DFT results

compound, symmetry, system, functional, remark, result
Nb8Pd, "I4/mmm, #139", "neutral point defect N(i), 27 atoms/cell", PBEsol, -, mean density of states in a window of roughly ±0.4 eV centred on EF 0.848 states/eV per atom
Al5Ni2Ta, "I4/mmm, #139", "point defect W(Ta), 1 of 5 replaced", MN15-L, -, mean density of states in a window of roughly ±0.4 eV centred on EF 0.325 states/eV per atom
Mo4PtTa5, "P4/mmm, #123", "(1 0 1) facet, thickness t = 6.3 Å", optB88-vdW, -, work function φ 3.98 eV
Al4AsN2P, "R3m, #160", "point defect Hg(Al) (site 4 of 4), 1 of 16 replaced", HSE06, -, mean density of states in a window of roughly ±0.4 eV centred on EF 0.073 states/eV per atom
AgPd2Sc2, "P4/mbm, #127", "(1 0 0) facet, thickness t = 7.3 Å", r2SCAN+SOC, -, calculated band gap Eg 0.00 eV
S3SeSnW, "Imm2, #44", "(1 1 0) facet, thickness t = 15.3 Å", r²SCAN, -, calculated band gap Eg 0.00 eV
D019 InTi3, "P63/mmc, #194", "point defect Co(Ti), 1 of 18 replaced", PBEsol+DMFT, -, maximum PM-phase persistent d-shell moment 1.006 μ_B; largest instantaneous d-shell magnetic moment 1.701 μ_B
In8La2Rh, "Cmmm, #65", -, r²SCAN, -, mean density of states in a window of roughly ±0.4 eV centred on EF 0.390 states/eV per atom
Cl6CsHgIn, "P312, #149", "(11-20) facet, thickness t = 13.5 Å", HSE06, -, calculated lowest direct band-gap energy E_dir 4.326 eV
GaInPd2, "P4/mmm, #123", -, HSE06, -, calculated band gap Eg 0.00 eV
FeIr2Pt, -, "(100) thin film, thickness ≈ 8 Å, Ru substituted for the outermost Fe", MS-B86bl, doubtful, mean density of states in a window of roughly ±0.2 eV centred on EF 1.138 states/eV per atom; spin polarization near EF -10.82 %; maximum local spin moment 3.039 μ_B
CoH6LaSr, "F-43m, #216", -, HSE06, -, mean density of states in a window of roughly ±0.4 eV centred on EF 0.021 states/eV per atom; spin polarization near EF 67.63 %